decomposition of surface-bound CO2 to surface-bound CO and oxygen adatom on Ir(100) / harmonic transition-state theory on RPBE//rev-vdW-DF2 (remark: the reactant is unbound in this method, so this means little) / decadic logarithm of the forward rate coefficient in s⁻¹ at 200 °C 13.0 / decadic logarithm of the forward rate coefficient in s⁻¹ at 300 °C 13.1 / decadic logarithm of the forward rate coefficient in s⁻¹ at 400 °C 13.1
adsorbed CH2CHCH2 → adsorbed CH2CHCH + adsorbed H on θ-CuAl2(101) with Al/Cu termination / harmonic transition-state theory on optB88-vdW//rev-vdW-DF2 (remark: the same calculation in rev-vdW-DF2 missed its lab check on barriers; the surface itself rearranges) / decadic logarithm of the forward rate coefficient in s⁻¹ at 200 °C 0.7 / decadic logarithm of the forward rate coefficient in s⁻¹ at 300 °C 2.8 / decadic logarithm of the forward rate coefficient in s⁻¹ at 400 °C 4.3
hydrogen transfer from adsorbed SiHBr2 to the Si-terminated HfSi(210) surface (b < c < a setting) to form adsorbed SiBr2 / harmonic transition-state theory on rev-vdW-DF2 (remark: this method missed its lab check on barriers) / decadic logarithm of the forward rate coefficient in s⁻¹ at 200 °C 5.0 / decadic logarithm of the forward rate coefficient in s⁻¹ at 300 °C 6.5 / decadic logarithm of the forward rate coefficient in s⁻¹ at 400 °C 7.5 / common logarithm of the rate constant of the back reaction in s⁻¹ per site, at 300 °C and unit coverages 7.1
reaction Mo(EtCp)* + O* → Mo* + cyclo[C(CH2CH3)(O)CHCHCHCH]* on Mo(110) / harmonic transition-state theory on RPBE//rev-vdW-DF2 (remark: an adsorbate's ring lies on the surface, and has nearly left its metal; a lower path, on which other bonds change too, may exist) / log₁₀(k_1/s⁻¹), forward step, per site with θ = 1 for each adsorbed reactant, T = 200 °C -14.2 / log₁₀(k_1/s⁻¹), forward step, per site with θ = 1 for each adsorbed reactant, T = 300 °C -9.3 / log₁₀(k_1/s⁻¹), forward step, per site with θ = 1 for each adsorbed reactant, T = 400 °C -5.9
reaction Al(CH3)ClF* → Al(CH3)Cl* + F* on Al-terminated D023-ZrAl3(110) / harmonic transition-state theory on optB88-vdW//rev-vdW-DF2 (remark: the same calculation in rev-vdW-DF2 missed its lab check on barriers) / decadic logarithm of the forward rate coefficient in s⁻¹ at 200 °C 7.9 / decadic logarithm of the forward rate coefficient in s⁻¹ at 300 °C 8.8 / decadic logarithm of the forward rate coefficient in s⁻¹ at 400 °C 9.5 / common logarithm of the rate constant of the back reaction in s⁻¹ per site, at 300 °C and unit coverages 11.1 / reactive sticking coefficient at 300 °C (log10) 0.0
reaction Ta(HN(CH3)2)(N(CH3)2)4N* → Ta(N(CH3)2)4N* + HN(CH3)2* on N-terminated ε-TaN(10-11) / harmonic transition-state theory on RPBE//rev-vdW-DF2 / decadic logarithm of the forward rate coefficient in s⁻¹ at 200 °C 12.1 / decadic logarithm of the forward rate coefficient in s⁻¹ at 300 °C 12.2 / decadic logarithm of the forward rate coefficient in s⁻¹ at 400 °C 12.3
the reaction Si2Cl6* → SiCl2SiCl3* + Cl* on Si-terminated Mo3Si(110) precovered with 8.9 Si per nm², 1.35 nm² cell / harmonic transition-state theory on r2SCAN+rVV10//rev-vdW-DF2 (remark: the same calculation in rev-vdW-DF2 missed its lab check on clean surfaces' barriers; the saddle is mainly another motion than the bond's breaking; may be too fast, as any rise to the separated fragments isn't counted) / decadic logarithm of the forward rate coefficient in s⁻¹ at 200 °C 5.9 / decadic logarithm of the forward rate coefficient in s⁻¹ at 300 °C 7.0 / decadic logarithm of the forward rate coefficient in s⁻¹ at 400 °C 7.8 / reactive sticking coefficient at 300 °C (log10) -5.1
reaction Rh(acac)(cod)* + O* → Rh(cyclo[CH2CH2CHCHCH2CHCHCH])(acac)* + OH* on Rh(111) precovered with 5.1 O per nm², 1.57 nm² cell, acac: acetylacetonate, cod: 1,5-cyclooctadiene / harmonic transition-state theory on optB88-vdW//rev-vdW-DF2 (remark: the same calculation in rev-vdW-DF2 missed its lab check on clean surfaces' barriers; may be too fast, as any rise to the separated fragments isn't counted) / log₁₀(k_1/s⁻¹), forward step, per site with θ = 1 for each adsorbed reactant, T = 200 °C 0.7 / log₁₀(k_1/s⁻¹), forward step, per site with θ = 1 for each adsorbed reactant, T = 300 °C 2.8 / log₁₀(k_1/s⁻¹), forward step, per site with θ = 1 for each adsorbed reactant, T = 400 °C 4.3
CH3N(CH3)CH2CH2NCH2(a) → CH3N(CH3)CH2CH2N(a) + CH2(a), CoSi2(110), Co/Si termination / harmonic transition-state theory on optB88-vdW//rev-vdW-DF2 (remark: the same calculation in rev-vdW-DF2 missed its lab check on barriers) / decadic logarithm of the forward rate coefficient in s⁻¹ at 200 °C 4.6 / decadic logarithm of the forward rate coefficient in s⁻¹ at 300 °C 6.1 / decadic logarithm of the forward rate coefficient in s⁻¹ at 400 °C 7.2 / common logarithm of the rate constant of the back reaction in s⁻¹ per site, at 300 °C and unit coverages -2.3 / reactive sticking coefficient at 300 °C (log10) 0.0
reaction Al(C2H5)2(acac)* → Al(C2H5)(acac)* + C2H5* on Al/Cu-terminated η2-CuAl(001) (axes b < c < a), acac: acetylacetonate / harmonic transition-state theory on optB88-vdW//rev-vdW-DF2 (remark: the same calculation in rev-vdW-DF2 missed its lab check on barriers; the saddle has no imaginary mode on a rigid slab) / decadic logarithm of the forward rate coefficient in s⁻¹ at 200 °C 5.5 / decadic logarithm of the forward rate coefficient in s⁻¹ at 300 °C 6.6 / decadic logarithm of the forward rate coefficient in s⁻¹ at 400 °C 7.4 / common logarithm of the rate constant of the back reaction in s⁻¹ per site, at 300 °C and unit coverages 0.6 / reactive sticking coefficient at 300 °C (log10) 0.0
decomposition of CH3OH* to CH2OH* + H* over Ru(0001) in the presence of coadsorbed cyclopentadienyl (Cp) at 1.9 nm⁻², 1.59 nm² of surface per periodic cell / harmonic transition-state theory on RPBE//rev-vdW-DF2 (remark: the reactant is unbound in this method, so this means little) / decadic logarithm of the forward rate coefficient in s⁻¹ at 200 °C 4.6 / decadic logarithm of the forward rate coefficient in s⁻¹ at 300 °C 5.9 / decadic logarithm of the forward rate coefficient in s⁻¹ at 400 °C 6.9
reaction Ni(iPr-amd)2* + H* → Ni(iPr-amd)* + HiPr-amd* on Ni/Si-terminated NiSi(111) precovered with 2.6 H per nm², 1.54 nm² cell, HiPr-amd: N,N'-diisopropylacetamidine, iPr-amd: N,N'-diisopropylacetamidinate / harmonic transition-state theory on rev-vdW-DF2 (remark: this method missed its lab check on clean surfaces' barriers; the layer rearranges into a higher form than its reference, and a lower one may exist; a lower path may have been missed; may be too fast, as any rise to the separated fragments isn't counted) / log₁₀(k_1/s⁻¹), forward step, per site with θ = 1 for each adsorbed reactant, T = 200 °C 6.3 / log₁₀(k_1/s⁻¹), forward step, per site with θ = 1 for each adsorbed reactant, T = 300 °C 7.5 / log₁₀(k_1/s⁻¹), forward step, per site with θ = 1 for each adsorbed reactant, T = 400 °C 8.3
the reaction Al(iPr-amd)(C2H5)2* → Al(iPr-amd)(C2H5)* + C2H5* on Al-terminated NiAl(100), iPr-amd: N,N'-diisopropylacetamidinate / harmonic transition-state theory on r2SCAN+rVV10//rev-vdW-DF2 (remark: the same calculation in rev-vdW-DF2 missed its lab check on barriers; a bond is so stretched that an adsorbate may be little more than its pieces) / decadic logarithm of the forward rate coefficient in s⁻¹ at 200 °C 9.0 / decadic logarithm of the forward rate coefficient in s⁻¹ at 300 °C 9.6 / decadic logarithm of the forward rate coefficient in s⁻¹ at 400 °C 10.0
Ti(CH3)Cl3* + AlCl2* → Ti(CH3)Cl2* + AlCl3* on Al3Ti(110) (Al termination) / harmonic transition-state theory on RPBE//rev-vdW-DF2 / log₁₀(k_1/s⁻¹), forward step, per site with θ = 1 for each adsorbed reactant, T = 200 °C 8.1 / log₁₀(k_1/s⁻¹), forward step, per site with θ = 1 for each adsorbed reactant, T = 300 °C 8.9 / log₁₀(k_1/s⁻¹), forward step, per site with θ = 1 for each adsorbed reactant, T = 400 °C 9.4 / common logarithm of the rate constant of the back reaction in s⁻¹ per site, at 300 °C and unit coverages 9.4
decomposition of surface-bound CHNH to surface-bound CNH and hydrogen adatom on Pt(111) / harmonic transition-state theory on rev-vdW-DF2 (remark: this method missed its lab check on barriers) / decadic logarithm of the forward rate coefficient in s⁻¹ at 200 °C 4.0 / decadic logarithm of the forward rate coefficient in s⁻¹ at 300 °C 5.6 / decadic logarithm of the forward rate coefficient in s⁻¹ at 400 °C 6.8 / common logarithm of the rate constant of the back reaction in s⁻¹ per site, at 300 °C and unit coverages 3.2
Hf(NH2)(HF)F3(a) → Hf(NH2)F3(a) + HF(a), HfN(100), Hf/N termination / harmonic transition-state theory on RPBE//rev-vdW-DF2 (remark: freeing the products takes more than this barrier; a reactant or product has no intact minimum) / decadic logarithm of the forward rate coefficient in s⁻¹ at 200 °C 11.6 / decadic logarithm of the forward rate coefficient in s⁻¹ at 300 °C 11.8 / decadic logarithm of the forward rate coefficient in s⁻¹ at 400 °C 12.0
reaction AlCpI* → AlI* + (Cp)* on Al/Rh-terminated RhAl(110) / harmonic transition-state theory on RPBE//rev-vdW-DF2 (remark: an adsorbate's ring lies on the surface, and has nearly left its metal) / decadic logarithm of the forward rate coefficient in s⁻¹ at 200 °C 11.3 / decadic logarithm of the forward rate coefficient in s⁻¹ at 300 °C 11.7 / decadic logarithm of the forward rate coefficient in s⁻¹ at 400 °C 12.0
RuH2(PF3)4(ads) → RuH(PF3)4(ads) + H(ads) on Al-terminated RuAl(100) at an H precoverage of 13.6 nm⁻², 1.61 nm² of surface per periodic cell / harmonic transition-state theory on r2SCAN+rVV10//rev-vdW-DF2 (remark: the same calculation in rev-vdW-DF2 missed its lab check on clean surfaces' barriers; an adsorbed state may be short-lived; it may split as it lands; only an estimate, as no saddle converged; may be too fast, as any rise to the separated fragments isn't counted) / decadic logarithm of the forward rate coefficient in s⁻¹ at 200 °C 9.5 / decadic logarithm of the forward rate coefficient in s⁻¹ at 300 °C 10.0 / decadic logarithm of the forward rate coefficient in s⁻¹ at 400 °C 10.4
WOCl4* → WCl4* + O* on Si-terminated tetragonal WSi2(112) with 14.5 preadsorbed Si atoms/nm², 1.24 nm² of surface per periodic cell / harmonic transition-state theory on RPBE//rev-vdW-DF2 (remark: the surface itself rearranges; the layer rearranges into a lower form than its reference; the barrier may be too high, as the path starts above the reactants' lowest state; the saddle has no imaginary mode on a rigid slab; the search may have missed a lower arrangement of the layer; further bonds break past the saddle) / decadic logarithm of the forward rate coefficient in s⁻¹ at 200 °C 7.5 / decadic logarithm of the forward rate coefficient in s⁻¹ at 300 °C 8.5 / decadic logarithm of the forward rate coefficient in s⁻¹ at 400 °C 9.1
Al(N(CH3)2)3* → Al(N(CH3)2)2* + N(CH3)2* on Al-terminated Ni2Al3(10-11) / harmonic transition-state theory on RPBE//rev-vdW-DF2 / decadic logarithm of the forward rate coefficient in s⁻¹ at 200 °C 3.9 / decadic logarithm of the forward rate coefficient in s⁻¹ at 300 °C 5.5 / decadic logarithm of the forward rate coefficient in s⁻¹ at 400 °C 6.7 / common logarithm of the rate constant of the back reaction in s⁻¹ per site, at 300 °C and unit coverages 4.8 / reactive sticking coefficient at 300 °C (log10) -0.6
decomposition of surface-bound cyclo[CH(SiCl)CHCHCHCH] to surface cyclopentadienyl and surface SiCl on Mo5Si3(110) terminated by Si / harmonic transition-state theory on optB88-vdW//rev-vdW-DF2 (remark: the same calculation in rev-vdW-DF2 missed its lab check on barriers) / decadic logarithm of the forward rate coefficient in s⁻¹ at 200 °C 5.4 / decadic logarithm of the forward rate coefficient in s⁻¹ at 300 °C 6.8 / decadic logarithm of the forward rate coefficient in s⁻¹ at 400 °C 7.8 / common logarithm of the rate constant of the back reaction in s⁻¹ per site, at 300 °C and unit coverages 9.4
the reaction Si(CH3)3(N(C(CH3)(NCH3))(CH3))* → Me-amd* + Si(CH3)3* on Ni(111), Me-amd: N,N'-dimethylacetamidinate / harmonic transition-state theory on rev-vdW-DF2 (remark: this method missed its lab check on barriers) / decadic logarithm of the forward rate coefficient in s⁻¹ at 200 °C 3.6 / decadic logarithm of the forward rate coefficient in s⁻¹ at 300 °C 5.3 / decadic logarithm of the forward rate coefficient in s⁻¹ at 400 °C 6.4 / common logarithm of the rate constant of the back reaction in s⁻¹ per site, at 300 °C and unit coverages -2.4 / reactive sticking coefficient at 300 °C (log10) -3.6
reaction Ni(CH2CHCH2)2* → Ni(CH2CHCH2)(CH2CHCH)* + H* on Ni-terminated δ-Ni2Si(100) (axes b < a < c) precovered with 7.6 H per nm², 1.05 nm² of surface per periodic cell / harmonic transition-state theory on optB88-vdW//rev-vdW-DF2 (remark: the same calculation in rev-vdW-DF2 missed its lab check on clean surfaces' barriers; the layer rearranges into a higher form than its reference, and a lower one may exist; may be too fast, as any rise to the separated fragments isn't counted) / decadic logarithm of the forward rate coefficient in s⁻¹ at 200 °C 3.2 / decadic logarithm of the forward rate coefficient in s⁻¹ at 300 °C 4.8 / decadic logarithm of the forward rate coefficient in s⁻¹ at 400 °C 5.9 / log10 of the reactive sticking coefficient at 300 °C, neglecting site blocking by the layer 0.0
surface step SiH2Cl2* → SiH2Cl* + Cl* on the Si-terminated (011) facet of MnP-structured RhSi (axis convention b < a < c) at 12.6 Si/nm² precoverage, 1.58 nm² of surface per periodic cell / harmonic transition-state theory on optB88-vdW//rev-vdW-DF2 (remark: the same calculation in rev-vdW-DF2 missed its lab check on clean surfaces' barriers; the search may have missed a lower arrangement of the layer) / decadic logarithm of the forward rate coefficient in s⁻¹ at 200 °C 6.4 / decadic logarithm of the forward rate coefficient in s⁻¹ at 300 °C 7.4 / decadic logarithm of the forward rate coefficient in s⁻¹ at 400 °C 8.1 / reactive sticking coefficient at 300 °C (log10) -4.2
reaction Ti(CH3CH(CH3)O)* → Ti(CH3CH(CH2)O)* + H* on Si/Ti-terminated Ti5Si3(0001) / harmonic transition-state theory on rev-vdW-DF2 (remark: this method missed its lab check on barriers; the program warned about an electronic state) / decadic logarithm of the forward rate coefficient in s⁻¹ at 200 °C 7.6 / decadic logarithm of the forward rate coefficient in s⁻¹ at 300 °C 8.4 / decadic logarithm of the forward rate coefficient in s⁻¹ at 400 °C 9.0 / common logarithm of the rate constant of the back reaction in s⁻¹ per site, at 300 °C and unit coverages -5.1
MoI4_ads + Si_ads → MoI3_ads + SiI_ads on the tetragonal MoSi2(110) surface terminated by both Mo and Si / harmonic transition-state theory on optB88-vdW//rev-vdW-DF2 (remark: the same calculation in rev-vdW-DF2 missed its lab check on barriers) / log₁₀(k_1/s⁻¹), forward step, per site with θ = 1 for each adsorbed reactant, T = 200 °C 0.3 / log₁₀(k_1/s⁻¹), forward step, per site with θ = 1 for each adsorbed reactant, T = 300 °C 2.5 / log₁₀(k_1/s⁻¹), forward step, per site with θ = 1 for each adsorbed reactant, T = 400 °C 4.1 / common logarithm of the rate constant of the back reaction in s⁻¹ per site, at 300 °C and unit coverages 7.7